Calculated properties

Compound & Symmetry & Case & Theory & Remark & Result \\
\hline
amorphous SiO$_{2}$ surface carrying 4.1 × 10¹⁴ OH/cm² & - & band of the Si-Cl stretch of Cl bonded to Si (mixed with the skeletal bend at Si bonded to two C, Cl and O; one mode per cell) at the reacting site after the step O-H* + SiMe3Cl → O-SiMe2Cl* + CH4, computational cell 1.5 nm² in area & DFT (PBEsol) & not checked against measurements; one small patch, and a learned potential made the glass; the product may have lower forms; less sure, as it couples to atoms that were held; rough, from few k-points & infrared intensity (per cell, summed over both in-plane directions) 99 km/mol \\
Mo(110) (clean surface) & - & surface Mo atom (bonded to 10 Mo, and to C of the adsorbate; 0.1 Å above the adsorbate-free surface's top heavy atom) beside reacted COS (split into CO (on Mo) and S (on Mo)), surface coverage 0.89 nm⁻² & r2SCAN+rVV10 & other products may be lower & shortest bond length Mo-Mo 2.69 Å; longest bond length Mo-Mo 3.17 Å; bond length Mo-C (to the adsorbate) 1.99 Å \\
amorphous HfO2 with 6.7 OH per nm² & - & reaction O-H* + Hf(NMe2)4 → O-Hf(NMe2)3* + HNMe2 (Hf(NMe2)4 = tetrakis(dimethylamido)hafnium) at a full inhibitor layer of iodoethane (bound by EtI → C2H5* + I*; 1.7 per nm²), 1.19 nm² cell, gas at 10 Pa & transition-state theory on optB88-vdW//r2SCAN+rVV10 & not checked against measurements; one patch of a glass that a learned potential made; other bonds change too; with estimated vibrations & log10 of the reverse rate constant in s⁻¹ (250 °C) 9.2; Arrhenius activation energy of desorption of the gaseous product (250 °C) 0.89 eV; log10 of the rate constant of desorption of the gaseous product in s⁻¹ (250 °C) 10.6; log10 of the reaction probability per collision (250 °C) 0.0 \\
hydrogen substituting for oxygen (H_O) in a-InGaZnO$_{4}$ at a low density of 5.53 g/cm³ & - & H attached to both Zn (1.75 Å) and In (1.80 Å), 2.67 Å from the closest O, charge state q = -1 & r2SCAN meta-GGA & a learned potential made the glass; this method's wavenumbers just missed their lab check & highest harmonic wavenumber of H 1610 cm-1; Bader charge of H -0.41 e \\
bare W(110) & - & full inhibitor layer of trimethoxy(propyl)silane (bound by Si(nPr)(OMe)3 → SiC5H13O2* + CH2O* + ½ H2), 1.48 nm² cell, 2.0 molecules per nm² & RPBE//r2SCAN+rVV10 & r2SCAN+rVV10 missed its lab check on layers' densities and losses; its electronic state is in doubt & mean reaction energy per molecule 0.61 eV; reaction energy of putting back the most weakly held molecule 1.42 eV \\
otherwise clean Si(001)-2×1 under +3.0% in-plane strain & - & reaction SiH2Cl* → SiHCl* + H* (decomposition of an adsorbed fragment; the group's H moves to a surface Si atom that is three or more bonds from its site, and its Si atom bonds to a surface Si atom that is two bonds from its site) at the two atoms of one dimer (Si-SiH2Cl and Si-Cl), slab model with a 2.51 nm² lateral cell & RPBE//r2SCAN+rVV10 & r2SCAN+rVV10 missed its lab check on barriers; a bare dimer is flat rather than buckled in some state; a lower path may exist; on this stretched face a flat dimer may be lower & activation barrier 1.38 eV; reverse barrier 2.14 eV \\
H-covered Cu(100) at a coverage of 23.7 H atoms/nm², starting from the clean surface & - & reaction H(g) → H(surface), periodic surface cell, 1.01 nm² in area & RPBE//r2SCAN+rVV10 & r2SCAN+rVV10 missed its lab check; a rebuilt layer, which a real surface needn't reach & mean reaction energy (from zero up to this coverage) -2.12 eV \\
CaAgBi & P63/mmc & r2SCAN structure & r2SCAN + spin-orbit coupling & without dispersion, so weakly bound layers or chains may lie too far apart; its Fermi surface is small, so slight doping could change this greatly & mean Fermi velocity 4.60 ×10⁵ m/s \\